Simulation summary

DD-RSH-CAM run on Pb2ZrTiO6 (R3m), Mn dopant on a Zr site (Mn_Zr) (remark: this method missed its lab check on levels) finished: ZPL of the conduction-band-to-defect transition (initial charge state -1) = 2.82 eV, structural relaxation energy after a defect of charge -1 captures an electron = 2.01 eV, average vibrational quantum for electron capture by a centre of charge -1 = 68 meV, classical barrier for electron capture by multiphonon emission at a center of charge -1 = 0.08 eV
rev-vdW-DF2 run on surface reaction CH2CHC_ads → CHCHC_ads + H_ads on single-crystal Pt(111) finished: C-H bond length in the transition state (breaking bond) = 1.54 Å, magnitude of the TS imaginary frequency with the slab atoms held fixed = 826 1/cm, net atomic Bader charges summed over the adsorbate in the transition state = -0.14 e, ZPVE correction to the forward barrier height = -0.14 eV
RPBE//rev-vdW-DF2 run on O2(ads) on Rh(111) at a preadsorbed hfac coverage of 1.3 nm⁻², 1.57 nm² cell, hfac: hexafluoroacetylacetonate (remark: the same calculation in rev-vdW-DF2 missed its lab check on clean surfaces; an adsorbed state may be short-lived; the clean surface's cell may differ in width) finished: ΔE_ads relative to the clean surface (positive = weaker adsorption) = 0.06 eV
r2SCAN on HSE06 geometries run on alpha-quartz SiO2, Ga dopant on a Si site adjacent to a Li interstitial (Ga_Si–Li_i), charge -1, spin 1/2, about C1 symmetry, nucleus: O with 2 Si at 1.60 to 1.61 Å, 3.35 Å from the atom with the most spin (remark: this charge is never the stable one) finished: CQ(¹⁷O) = -5.40 MHz, integrated spin magnetization in the atom's Voronoi volume = 0.048 electrons
r²SCAN run on GaN (F-43m), under [100] uniaxial tensile stress finished: strain perpendicular to both the pulling direction and [010] at 15% axial extension = -4.0 %, strain perpendicular to both the pulling direction and [010] at 17.5% axial extension = -4.4 %, strain perpendicular to both the pulling direction and [010] at 20% axial extension = -4.7 %, strain perpendicular to both the pulling direction and [010] at 22.5% axial extension = -5.0 %, strain perpendicular to both the pulling direction and [010] at 25% axial extension = -5.1 %, strain perpendicular to both the pulling direction and [010] at 27.5% axial extension = -5.3 %
HSE06 run on a regular Si-Si bond with added Cl near the interface of Si4O5N2 on Si(001), 1.0 Å into the Si from interface 1 (remark: one site in one model; not checked against measurements) finished: dissociation energy to release a free Cl atom with the Fermi level at the VBM of Si (positive if bound) = 2.40 eV, binding energy referenced to a single Cl atom in vacuum (Fermi level midway between the Si VBM and CBM, positive for exothermic binding) = 1.84 eV
harmonic transition-state theory on r2SCAN+rVV10//rev-vdW-DF2 run on surface decomposition of CH2* to CH* + H* on the Al termination of NiAl(100) (remark: the same calculation in rev-vdW-DF2 missed its lab check on barriers) finished: log10(kf/s⁻¹) at 200 °C = -3.5, log10(kf/s⁻¹) at 300 °C = -0.5, log10(kf/s⁻¹) at 400 °C = 1.6, log₁₀(k_−1/s⁻¹), reverse step, per site with θ = 1 for each reacting adsorbate, T = 300 °C = -1.7
harmonic transition-state theory on optB88-vdW//rev-vdW-DF2 run on the reaction SiCl4* → SiCl3* + Cl* on Si-terminated Mo3Si(110) precovered with 16.3 O per nm², 1.35 nm² cell (remark: the same calculation in rev-vdW-DF2 missed its lab check on clean surfaces' barriers; the barrier may be too high, as the path starts above the reactants' lowest state; the surface itself rearranges; counts from the reactant's rearranged layer; the top may be too high, as its layer is in a higher form than the reactant's; the search may have missed a lower arrangement of the layer; may include a further rebuilding of the surface; the barrier may be too low, as DFT didn't follow the whole path; a lower path may have been missed; may be too fast, as any rise to the separated fragments isn't counted) finished: log₁₀ of the reaction probability per gas-surface collision at 300 °C, without blocking by the layer = -11.5
HSE06-D3(BJ)//r2SCAN+rVV10 run on amorphous Si2N2O with NH2, OH and NH surface densities of 1.7, 3.4 and 3.4 nm⁻², respectively, etch step (*N)(*O)2SiF + HCl(g) → (*N)(*O)SiClF + *OH (HCl breaking the Si-O back bond), Si with F at 1.59 Å, O at 1.62 and 1.62 Å and N at 1.70 Å in the initial state, 1.62 Å bond ruptured, 1.18 nm² per cell (remark: r2SCAN+rVV10 missed its lab check on barriers; a proton is already shared or passed in the adsorbed state; its edge-sharing tetrahedra may be unusually reactive; one patch of a glass that a learned potential made; one site of one small amorphous model; the surface is metastable, as it has a lower form) finished: activation energy Ea with respect to the adsorbed reactant state = 1.33 eV
r²SCAN run on Ga-Zn-O in the amorphous phase (Ga:Zn at. ratio 1:2), O atom (bonded to 1 Ga and 3 Zn at 1.81 to 2.10 Å), no defects, quench #3 (remark: such values missed their lab check; a learned potential made the glass) finished: ¹⁷O QCC (C_Q) = 3.33 MHz, quadrupolar asymmetry = 0.86
DD-RSH-CAM run on HfO2 (Pca2_1), Na dopant on a Hf site (Na_Hf) finished: Na dopant offset from the lattice site at q = +1 = 0.32 Å
harmonic transition-state theory on r2SCAN+rVV10//rev-vdW-DF2 run on the reaction HCOOH* → CHOH* + O* on Ru(10-15) precovered with 1.2 dmbd per nm², 1.69 nm² cell, dmbd: 2,3-dimethylbutadiene (remark: the same calculation in rev-vdW-DF2 missed its lab check on clean surfaces' barriers) finished: log₁₀(k_−1/s⁻¹), reverse step, per site with θ = 1 for each reacting adsorbate, T = 300 °C = -1.5
rev-vdW-DF2 run on Al(C2H5)Cl2(ads) on RuAl(110) with Al/Ru termination finished: adsorption zero-point energy difference, adsorbed minus free state = -0.02 eV, q_ads (Bader) = -0.11 e, ΔΦ_ads at an area of 1.01 nm² per adsorbate = -0.10 eV, maximum harmonic vibrational wavenumber of the adsorbate = 3001 1/cm
HSE06-D3(BJ)//r2SCAN+rVV10 run on β-Si3N4(0001) with a NH2 coverage of 6.0 nm⁻² and a NH coverage of 6.0 nm⁻², etch step (*N)2(*NH)SiF + HF(g) → (*N)2SiF2···*NH2 (HF adding across the Si-N back bond (to *NH)), in-plane supercell area: 1.50 nm2 (remark: not checked against measurements) finished: adsorption energy E_ads prior to reaction, with negative values for exothermic adsorption = -0.71 eV, reaction energy from the separated reactants to the product = 0.27 eV, reaction energy ΔE = E(product) − E(separated reactants), most favorable site found = 0.20 eV
r²SCAN run on silver substituted for titanium at the (113) twin boundary in C54-structured TiSi2, substituting on the most compressed Ti site, one solute atom per 0.72 nm², with a the shortest axis and c the longest (remark: not checked against measurements) finished: bulk-to-segregation-site energy difference for the solute, substitutional in bulk TiSi2 as reference (negative = exothermic segregation) = -0.15 eV
transition-state theory with Eckart tunneling on PBE0-D3(BJ)//ωB97X-D3(BJ) run on gas-phase reaction SnHCl + H2 → SnH2 + HCl (remark: the same calculation in ωB97M-V missed its lab check on rates) finished: log10(k∞/cm³ molecule⁻¹ s⁻¹) at 100 °C = -26.1, log10(k∞/cm³ molecule⁻¹ s⁻¹) at 200 °C = -22.6, log10(k∞/cm³ molecule⁻¹ s⁻¹) at 300 °C = -20.6, log10(k∞/cm³ molecule⁻¹ s⁻¹) at 400 °C = -19.2